- Bi2SbAs (space group Pm, #6): PBE0 (remark: doubtful: it includes the strain energy of another functional's geometry) mixing energy relative to BiSb and BiAs in the R3m structure 33.94 meV atom⁻¹